First-principles data

CeTe (cerium monotelluride) (Fm-3m), +0.75% biaxial strain in the (001) plane by PBEsol => net magnetization 0.5 μ_B/atom
Pb2TiTaO6 (P4/mmm), -0.8% uniaxial strain along [110] by PBEsol (remark: doubtful) => net magnetization 0.0 μ_B/atom
ordered Hf0.5Ti0.5VO4 (Cmm2) by PBEsol => net magnetization 0.2 μ_B/atom
VSnS2Se2 (P3m1) by rev-vdW-DF2 => net magnetization 0.2 μ_B/atom
Ba2TiRuO6 (P4/mmm), -1.5% biaxial strain in the (001) plane by LDA (remark: doubtful) => net magnetization 0.0 μ_B/atom
SmLa (R-3m) by PBE => net magnetization 3.3 μ_B/atom
MnO2 (manganese(IV) oxide) (Pa-3), spins alternating (001) planes by PBE+U => net magnetization 0.0 μ_B/atom
TlFePO4 (C2/c) by PBE+U => net magnetization 0.0 μ_B/atom
CuMnP2O8 (P21/m) by r2SCAN => net magnetization 0.3 μ_B/atom
FeNiO2 (C2/m), -0.5% uniaxial strain along [010] by LDA => net magnetization 0.0 μ_B/atom
Mn4HgO8 (C2/m) by RPBE => net magnetization 0.0 μ_B/atom
CrMn5GaGe (Amm2), +1.8% shear strain between [001] and [010] by PBEsol (remark: doubtful) => net magnetization 0.8 μ_B/atom
rock-salt gadolinium monosulfide, -1.5% biaxial strain in the (11-20) plane by PBEsol => net magnetization 0.0 μ_B/atom
YV5Al7 (Imm2) by PBE => net magnetization 0.0 μ_B/atom
V3PdZn8 (P4/mmm) by optB86b-vdW (remark: not the ground state; doubtful) => net magnetization 0.1 μ_B/atom
B2 PtMn by PBEsol (remark: not the ground state) => net magnetization 2.2 μ_B/atom
CaMn2As2 (P-3m1), -1% biaxial strain in the (0001) plane by PBE => net magnetization 0.0 μ_B/atom
Ni (nickel) by PBEsol => net magnetization 0.6 μ_B/atom; vs experimental value: saturation moment per atom 0.6 μB (fcc)
LaVZn2 (P4/mmm) by WC (remark: not the ground state) => net magnetization 0.4 μ_B/atom
BiFeO3 (P4mm) by r2SCAN (remark: not the ground state) => net magnetization 1.0 μ_B/atom; vs experimental value: BiFeO3 (perovskite): saturation moment per atom 0.01 μB (in a saturating field, 5 K, weak ferromagnetism of canted antiferromagnet, epitaxial film, SQUID magnetometry)
PtCuNi (F-43m) by PBE => net magnetization 0.3 μ_B/atom
MoSn2S6 (C2/m), +2% uniaxial strain along [100], other dimensions held by r²SCAN+rVV10 => net magnetization 0.2 μ_B/atom
La2RuAlO6 (P4/mmm) by PBE => net magnetization 0.1 μ_B/atom
Ge2Mn2O5 (P-3m1) by vdW-DF => net magnetization 0.6 μ_B/atom
Fe3Co4Ni5 (Pmmm) by optB86b-vdW => net magnetization 1.5 μ_B/atom
CoFe2 (Cmmm) by LDA => net magnetization 2.2 μ_B/atom
C15 TaCo2, +3.6% uniaxial strain along [001] by LDA => net magnetization 0.2 μ_B/atom
MnB2ZrO6 (R-3) by PBE => net magnetization 0.5 μ_B/atom
MnNi3Al2 (P4/mmm), -2.25% uniaxial strain along [100] by LDA => net magnetization 0.7 μ_B/atom
MnVP2 (P-3m1) by PBEsol => net magnetization 0.3 μ_B/atom
Nb3MoCo8 (P-4m2) by PBEsol => net magnetization 0.0 μ_B/atom
CoCu (Cmmm) by PW91 => net magnetization 0.8 μ_B/atom